Simulation summary

| Crystal | System | Theory | Remark | Harmonic wavenumber [cm⁻¹] |
|---|---|---|---|---|
| otherwise H-terminated Si(110) | band of the symmetric C-H stretch of CH3 bonded to Si (one mode per cell) at the reacting site after the step SiH3CH3(g) → SiH2CH3* + H* (at two bonded surface atoms (bare Si and bare Si)), in-plane cell area of 1.3 nm² | PBEsol | the product may have lower forms | 2954 |